Calculations on the reaction O-H* + AsH3 → O-AsH2* + H2 on amorphous SiO2 with 4.1×10¹⁴ OH/cm² (A = 1.45 nm², P = 10 Pa) with transition-state theory on ωB97M-V//r²SCAN+rVV10 (remark: r2SCAN+rVV10 missed its lab check on sticking probabilities; one patch of a glass that a learned potential made; the slab has a lower form; with estimated vibrations) yield an Arrhenius activation energy of the reaction from the adsorbed state at 250 °C of 2.77 eV, a log10 of the rate constant from the adsorbed state in s⁻¹ at 250 °C of -14.7, a log10 of the back-reaction rate constant in s⁻¹ at 250 °C of -7.0 and a log10 of the reaction probability at 250 °C of -26.4. Calculations on the reaction Cl* + SiMe3(NMe2) → NMe2* + SiMe3Cl (SiMe3(NMe2) = (dimethylamino)trimethylsilane) on chlorinated monoclinic HfO2(-111), with 2.3 terminal Cl and 6.9 bridging Cl per nm² (1.31 nm² cell, gas at 10 Pa) with transition-state theory on rev-vdW-DF2//r²SCAN+rVV10 (remark: this method missed its lab check on sticking probabilities; includes the strain of a crowded layer) yield an Arrhenius activation energy of the reaction from the adsorbed state at 250 °C of 2.80 eV, a log10 of the rate constant from the adsorbed state in s⁻¹ at 250 °C of -17.2, a log10 of the back-reaction rate constant in s⁻¹ at 250 °C of -11.1 and a log10 of the reaction probability at 250 °C of -31.1.